a 4-atom Mo cluster on monolayer WSe2, lowest heaped or upright form | r2SCAN+rVV10 | shortest Mo-Mo distance within the cluster 2.10 Å | shortest distance to a surface Se atom 2.56 Å | net Bader charge on the cluster 0.79 e | net Hirshfeld spin moment on the cluster 0.1 μB | adhesion energy against the free cluster frozen in this shape (positive if bound) 2.94 eV
hydroxylated α-quartz SiO₂(0001) (9.7 geminal silanols/nm²), etch step (*O)2Si(OH)2 + H2O(g) → (*O)Si(OH)3 + *OH (H2O breaking the Si-O back bond, with a neighbouring group of the surface as the proton's relay), 1.44 nm² surface cell | r2SCAN+rVV10 (remark: not checked against measurements) | adsorption energy before reaction (negative if bound) -0.54 eV | reaction energy (from the separated reactants to the product) 0.81 eV | reaction energy (from the separated reactants to the product, at the best site found) 0.04 eV
NiSi₂ in No. 225, (111) facet, outer planes as cut: Ni/Si/Si/Ni at depths of 0.0/0.8/2.4/3.1 Å | rev-vdW-DF2 (remark: not checked against measurements) | work function 4.43 eV; vs experiment: NiSi2 (Fm-3m): work function 5.03 eV
gas-phase dissociation n-Si4H10 → SiH3SiH2SiH2SiH2 + H, parent molecule: tetrasilane | r2SCAN-D4//ωB97X-D3(BJ) (remark: not checked against measurements) | bond dissociation energy at 0 K 3.56 eV
adsorbate-free Co(0001), reaction MoCl5 → MoCl4* + Cl* (dissociative adsorption), 0.84 nm² surface cell | r2SCAN+rVV10 (remark: the saddle covers only a later part of the step; the saddle may be that of another motion) | zero-point correction to the activation barrier (from the start of the path) -0.01 eV | zero-point correction to the transition-state energy (relative to the separated reactants) -0.02 eV
isolated Sc⁰–Zr⁰ atom pair, spin-polarized (unrestricted), lowest state found | scalar-relativistic r2SCAN | net number of unpaired spins (0.6 Å apart) 1 | net number of unpaired spins (0.7 Å apart) 1 | net number of unpaired spins (0.8 Å apart) 1 | net number of unpaired spins (0.9 Å apart) 1 | net number of unpaired spins (1 Å apart) 3 | net number of unpaired spins (1.1 Å apart) 3
monoclinic HfO2 in P21/c, interstitial Ta, net spin 1 μB at charge 0 and 0 μB at charge -1 | DD-r2SCAN (remark: the host also self-traps holes; such values missed their lab check) | emission width at 0 K (hole capture at charge -1) 0.43 eV
zircon-type HfSiO₄, P on the Si site (P_Si), charge +1, atom: Hf with 8 O at 2.10 to 2.35 Å, 3.0 Å from the defect | r2SCAN ΔSCF (remark: such values missed their lab check, which had only other elements; the frozen core may make Hf's shifts 10 to 20% too large) | core-level Hf 4f binding-energy shift (relative to the perfect crystal) 0.46 eV | initial-state part of the Hf 4f shift (relative to the perfect crystal) 0.46 eV | final-state (screening) part of the Hf 4f shift (relative to the perfect crystal) 0.00 eV
gas-phase negative ion formation via e⁻ + SiFCl₃ → SiCl₃ + F⁻ | B2GP-PLYP-D3(BJ)//ωB97X-D3(BJ) (remark: not checked against measurements) | thermochemical threshold energy at 0 K 3.18 eV
the gas-phase reaction Zn(NiPr2)2 → Zn(NHiPr)(NiPr2) + propene | transition-state theory on ωB97M(2)//PBE0-D3(BJ) (remark: not checked against measurements) | log10 of the high-pressure rate constant in s⁻¹ (200 °C) -15.4 | log10 of the high-pressure rate constant in s⁻¹ (300 °C) -10.3 | log10 of the high-pressure rate constant in s⁻¹ (400 °C) -6.7
intermediate in the aqueous oxidation of the Si-Ge bond of Si(OSiH3)2(GeH3)-GeH3 (a cluster model of SiGe under its native oxide) by HO2⁻, 3 further explicit waters, etchant at 1 mol/L, multistep oxidation; at this point: adduct | ωB97M-V/SMD//B3LYP-D4 | Si-Ge Wiberg bond order (bond to the leaving group) 0.87 | intrinsic atomic orbital charge on the central Si 1.18 e | intrinsic atomic orbital charge on the leaving Ge 0.13 e
amorphous 5:1:3 indium-gallium-zinc oxide, Zn atom (bonded to 5 O at 1.95 to 2.19 Å), quenched structure 4, no defects | HSE06 on r2SCAN geometries (remark: such values missed their lab check; a learned potential made the glass) | quadrupole coupling C_Q of ⁶⁷Zn 21.5 MHz
HF adsorbed on TiN(111), with a full layer of NH in the places of the next N, coverage 1.08 per nm², intact | r2SCAN+rVV10 (remark: an idealized termination) | deformation energy of the surface 0.15 eV | deformation energy of the adsorbate 0.05 eV | interaction energy of the deformed adsorbate and surface -0.70 eV | nonlocal dispersion term of the adsorption energy -0.09 eV | zero-point energy change on adsorption 0.07 eV | highest harmonic wavenumber of the adsorbate 3241 cm-1
isolated neutral Be–Be atom pair, lowest potential curve found, separated-atom asymptote set to zero | scalar-relativistic LDA (remark: not checked against measurements) | interaction energy (0.05 Å apart) 3516.6 eV | interaction energy (0.07 Å apart) 2280.4 eV | interaction energy (0.1 Å apart) 1401.4 eV | interaction energy (0.125 Å apart) 1017.2 eV | interaction energy (0.15 Å apart) 774.2 eV | interaction energy (0.2 Å apart) 488.0 eV
amorphous InGaZnO4 of low density (4.75 g/cm³), Ga atom (neighbours O at 1.82, 1.83 and 1.90 Å; nearest metal In at 2.99 Å; 1.85 Å from the defect) at an O vacancy (charge +1; the missing O was bonded to 1 In and 1 Ga; nearest metals Ga at 1.9 Å, In at 1.9 Å, In at 3.2 Å, Zn at 3.5 Å and Zn at 3.9 Å) | DFT-r2SCAN (remark: not checked against measurements; a learned potential made the glass; this method's Ga and In couplings were 30 to 70% too small in two measured radicals; the isotropic part lacks core polarization; this form is never the stable one in HSE06) | isotropic ⁶⁹Ga hyperfine coupling 994 MHz | principal ⁶⁹Ga hyperfine value (smallest in size) 940 MHz | principal ⁶⁹Ga hyperfine value (middle in size) 942 MHz | principal ⁶⁹Ga hyperfine value (largest in size) 1100 MHz
TaRhSi in Pnma, r2SCAN structure, axes b < a < c | LAK + Boltzmann transport with a constant mean free path (remark: not checked against measurements) | transverse orbital magnetoresistance Δρ/ρ (averaged over three axes, with field times mean free path at 100 T nm) 2.6 % | transverse orbital magnetoresistance Δρ/ρ (averaged over three axes, with field times mean free path at 1000 T nm) 98 % | longitudinal orbital magnetoresistance Δρ/ρ (averaged over three axes, with field times mean free path at 100 T nm) 1.2 % | longitudinal orbital magnetoresistance Δρ/ρ (averaged over three axes, with field times mean free path at 1000 T nm) 28 %
polar orthorhombic (Pca21) ZrO2 with Ca on 6.25% of the cation sites and compensating vacancies on 3.12% of the O sites, stress-free, one quasi-random Zr30Ca2O62 cell | r2SCAN+rVV10 (remark: the polar phase is strongly distorted) | mean static permittivity (at fixed strain) 32.2 | static permittivity along the long axis a (at fixed strain) 23.0 | static permittivity along b (at fixed strain) 30.0 | static permittivity along the polar axis c (at fixed strain) 43.5
gas-phase dissociative electron attachment e⁻ + GeMe3(CF3) → GeMe2(CF3)⁻ + CH3 | ωB97M-V//ωB97X-D3(BJ) (remark: not checked against measurements) | thermochemical threshold energy at 0 K 1.40 eV
amorphous 5:1:6 indium-gallium-zinc oxide, In atom (bonded to 6 O; 3.99 Å from the defect) at an O vacancy (charge +2; the missing O was bonded to 3 In and 1 Zn; nearest metals In at 2.4 Å, In at 2.5 Å, Zn at 2.7 Å, In at 2.9 Å and Zn at 3.1 Å) | LAK on r2SCAN geometries (remark: such values missed their lab check, which had only other elements; a learned potential made the glass; the sign means little, as η is near 1) | quadrupole coupling C_Q of ¹¹⁵In -159 MHz
[Cr(C₂H₇NO)(H₂O)₅]³⁺ in aqueous solution, octahedral, quartet, ligand bound by 1 alcohol O, protonated at amine N; ligand, in any protonation state: ethanolamine | B3LYP-D4/C-PCM with 12 explicit outer waters | mean bond length from Cr to the ligand's alcohol O 1.894 Å | mean bond length from Cr to water 2.029 Å | number of hydrogen bonds donated to the outer waters 12 | number of hydrogen bonds accepted from the outer waters 4
reaction Ir(EtCp)(cod)(g) + Al(CH3)3(g) → IrAl(s) + 18/7 cyclo[C(CCH2)CHCHCHCH](g) + 51/7 H2(g), cod: 1,5-cyclooctadiene | ωB97M-V with measured sublimation enthalpies and rev-vdW-DF2's formation energy of the solid (remark: this method missed its lab check) | reaction enthalpy at 298 K 7.04 eV
the gas-phase oxidative addition Ru(C2H5)Cp(CO) + CH3CH2I → Ru(C2H5)2CpI(CO) | r2SCAN-D4//ωB97X-D3(BJ) (remark: the same calculation in ωB97M-V missed its lab check on transition metals' reaction enthalpies) | reaction enthalpy at 298 K -47.9 kJ/mol
In₂O₃ in the amorphous phase, 13 O atoms (those within 4 Å of the defect) at an O vacancy (charge 0; the missing O was bonded to 4 In; nearest metals In at 1.6 Å, In at 1.8 Å, In at 2.4 Å, In at 2.5 Å and In at 3.7 Å) | DFT-r2SCAN (remark: not checked against measurements; a learned potential made the glass) | mean initial-state O 1s binding-energy shift (relative to the same atoms without the defect) 0.04 eV
CuAu-ordered Ga₀.₅Al₀.₅As in No. 115, B on the As site (B_As), ordered alloy, elemental reference states for all atomic chemical potentials | rev-vdW-DF2 with HSE06 band edges (remark: not checked against measurements) | formation energy with Fermi level in mid gap 2.25 eV | most stable charge with Fermi level in mid gap -2 e
gaseous IrF2(OH), name: difluoro(hydroxo)iridium | r2SCAN-D4//ωB97X-D3(BJ) | electronic energy of the singlet relative to the triplet 0.24 eV
MoSi₂ in No. 139, isolated 1.17 nm thick (001) slab, 9 atomic layers, Si termination top and bottom, bulk-truncated d_12(Si–Mo) = 1.29 Å, ordered H adatoms (9.7 nm⁻²) on the top face only | DFT-r2SCAN | density of states at the Fermi level (per atom of the conductor) 0.356 states/(eV atom)
the reaction Ir(PF3)2* → Ir(PF3)* + PF3* on Ir(111) | harmonic transition-state theory on optB88-vdW//rev-vdW-DF2 (remark: the same calculation in rev-vdW-DF2 missed its lab check on barriers; the saddle has no imaginary mode on a rigid slab) | log10 of the forward rate constant in s⁻¹ (200 °C) 7.3 | log10 of the forward rate constant in s⁻¹ (300 °C) 8.2 | log10 of the forward rate constant in s⁻¹ (400 °C) 8.8 | log10 of the backward rate constant in s⁻¹ (300 °C, per site at unit coverages) 8.6
HfCl₄(ads) on β-Si₃N₄(0001), surface termination 6.0 NH₂/nm² + 6.0 NH/nm², adsorbed without dissociation, 0.67/nm² | r2SCAN+rVV10 | net Bader charge on the adsorbate -0.11 e | vacuum level shift on adsorption 1.34 eV
gas-phase ion-pair formation e⁻ + WO2(OiPr)2 → WO2(OiPr)⁻ + OiPr⁺ (rearranged) + e⁻ | PBE0-D3(BJ)//ωB97X-D3(BJ) (remark: not checked against measurements) | thermochemical threshold energy at 0 K 8.42 eV
N on O's site in amorphous Ga-Zn oxide (Ga:Zn = 5:1), at an O site originally bonded to Ga at 1.86 Å, Ga at 1.89 Å, Ga at 1.98 Å, Fermi level at the conduction band minimum, against ½N2 and ½O2 | DFT-HSE06 (remark: a learned potential made the glass; not checked against measurements, and a related check on crystals missed; a single hole may be bound too weakly; one site in one model; may include the glass's own relaxation) | formation energy (charge 0) 4.45 eV
the gas-phase reaction InMe2(dmp) + H2O → InMe2(OH) + NMe2Pr, dmp: 3-dimethylaminopropyl | ωB97M(2)//PBE0-D3(BJ) (remark: not checked against measurements; the barrier from the reactants' complex may be much higher) | activation enthalpy at 298 K (one step, from separated reactants) 76.9 kJ/mol
S in place of Si at the B20 CoSi(001) ∥ O-terminated α-quartz SiO₂(0001) coincidence interface, Si-site substitutional solute 1.2 Å off the interface plane, 1 solute per 1.54 nm², 8:7 surface-cell ratio, 0° in-plane rotation, SiO₂ under 2.9% and 1.8% strain | DFT-r2SCAN (remark: not checked against measurements; an idealized interface, with no sites tried inside the SiO2; the partner has distorted; the host has moments that may be an artifact; the interface was relaxed in a higher electronic state) | segregation energy from a substitutional site in bulk CoSi (negative if bound) -2.27 eV